Simulation summary

[DFT-r2SCAN] Bi3AgY5 [P6_3/mcm, hexagonal]: mass per unit volume = 7.96 g/cm^3, energy relative to competing phases = 59 meV per atom, cohesive energy Ec = 4.14 eV atom⁻¹, density of states at the Fermi level = 0.78 per eV per atom
[DFT-r2SCAN] BeFe4WTiSi(100) [I4_1md, tetragonal], treated as non-magnetic: surface energy γ = 3.55 J m⁻²
[DFT-r2SCAN] Ta2Zr5RbN8 [R-3m, rhombohedral]: shear modulus = 121 GPa, elastic modulus (E) = 305 GPa
[r²SCAN+D4] ULi2N2 [P-3m1, trigonal] (remark: the magnetic order is undecided): largest site-resolved magnetic moment = 1.57 Bohr magnetons, saturation magnetic polarisation Js = 0.00 T, energy advantage of parallel spin alignment over the best alternative arrangement = -4 meV per magnetic atom
[DFT-r2SCAN] NbLiNa2O4 [P2/c, monoclinic]: formation enthalpy = -2.49 eV atom⁻¹
[DFT-r2SCAN] CdRb2O2 [P-62m, hexagonal]: net spin moment = 0.00 Bohr magnetons per atom
[r²SCAN+rVV10] CdMgSeS [P3m1, trigonal]: mass per unit volume = 4.05 g/cm^3, energy relative to competing phases = 64 meV per atom, cohesive energy Ec = 3.38 eV atom⁻¹
[evGW0 from r²SCAN] BiAlS3 [Cm]: smallest direct gap from eigenvalue self-consistent GW0 = 3.40 eV
[r²SCAN+rVV10] V4Al3YO16 [R-3, rhombohedral], treated as non-magnetic: calculated energy band gap = 2.50 eV
[derived from a search for surface states (r²SCAN)] IrSbS [Pca2_1, orthorhombic]: semi-local surface gap normalised to the bulk value, Eg,surf/Eg,bulk = 65 %
[r²SCAN+U] FeGa7BAs9O36 [C2, monoclinic]: calculated energy band gap = 3.53 eV
[r²SCAN+rVV10] Rh5CuIn6 [P-3m1], (01-14) surface: E_vac − EF = 4.69 eV
[DFT-r2SCAN] Au2PdNi3 [C2/m, monoclinic]: largest site-resolved magnetic moment = 0.95 Bohr magnetons, saturation magnetic polarisation Js = 0.35 T, magnitude of the spin polarization at the Fermi level = 59 %, energy advantage of parallel spin alignment over the best alternative arrangement = 9 meV per magnetic atom
[HSE06, as a correction to r²SCAN+rVV10] Li2Cr2O7 [C2/m], (001) surface: ionization energy I from DFT-HSE06 = 9.23 eV, EA (HSE06, most stable surface) = 5.52 eV
[DFT-r2SCAN] SnPbCa2Si2O10(010) [P2_1, monoclinic]: surface energy γ = 0.73 J m⁻²
[DFT-PBEsol] Sc8HfB12N2F [R3m]: calculated energy band gap = 0.00 eV